According to r2SCAN+rVV10 with HSE06 band edges, 1L GaS/W(110) (remark: this method failed a lab check: a barrier's change between two contacts, against spectra) has an electron Schottky barrier of 0.727 eV and a hole Schottky barrier of 2.55 eV.
At the r2SCAN+rVV10 with HSE06 band edges level, Ba2HfS4(110) contacted by Y5Si3(10-10) (remark: this method failed a lab check: a barrier's change between two metals on one substrate) shows an electron Schottky barrier of -0.575 eV and a hole Schottky barrier of 2.20 eV.
At the r2SCAN+rVV10 with HSE06 band edges level, InSe(0001) (P-6m2) contacted by BaNbO3(100) (remark: this method failed a lab check: a barrier's change between two metals on one substrate) shows an electron Schottky barrier of -0.225 eV and a hole Schottky barrier of 1.33 eV.
According to r2SCAN+rVV10 with HSE06 band edges, Pm-3m ZrRu(100) on Pa-3 MgTe2(100) (remark: this method failed a lab check: a barrier's change between two metals on one substrate) has an electron Schottky barrier of 1.43 eV and a hole Schottky barrier of 0.312 eV.
According to r2SCAN+rVV10 with HSE06 band edges, P-62m TaN(10-11) on P21/m ZrSe3(001) (remark: this method failed a lab check: a barrier's change between two metals on one substrate) has an electron Schottky barrier of 0.163 eV and a hole Schottky barrier of 0.783 eV.
At the r2SCAN+rVV10 with HSE06 band edges level, Zr2N2S(10-10) contacted by Zr2Se(010) (remark: this method failed a lab check: a barrier's change between two metals on one substrate) shows an electron Schottky barrier of -0.0281 eV and a hole Schottky barrier of 1.46 eV.
At the r2SCAN+rVV10 with HSE06 band edges level, NbFeSb(110) contacted by CoGa(110) (remark: this method failed a lab check: a barrier's change between two metals on one substrate) shows an electron Schottky barrier of 0.296 eV and a hole Schottky barrier of 0.960 eV.
According to r2SCAN with HSE06 band edges, MnSi/GaAs(001) (remark: this method failed a lab check: a barrier's change between two contacts on one III–V crystal; this method failed a lab check: a barrier's change between two nitrides or other such compounds on Si or Ge) has an electron Schottky barrier of 0.576 eV and a hole Schottky barrier of 0.649 eV.
According to r2SCAN+rVV10 with HSE06 band edges, 1L phosphorene/Cu(111) (remark: this method failed a lab check: a barrier's change between two contacts, against spectra) has an electron Schottky barrier of 0.443 eV and a hole Schottky barrier of 1.07 eV.
At the r2SCAN with HSE06 band edges level, SrSi/SiGe(001) shows an electron Schottky barrier of 0.680 eV and a hole Schottky barrier of 0.354 eV.
At the r2SCAN+rVV10 with HSE06 band edges level, the Cu(111)/fluorite-type CaF2(111) interface shows an electron Schottky barrier of 4.03 eV.
At the r2SCAN+rVV10 with HSE06 band edges level, TiPtGe(100) contacted by FePt(001) (remark: this method failed a lab check: a barrier's change between two metals on one substrate) shows an electron Schottky barrier of 0.976 eV and a hole Schottky barrier of 0.529 eV.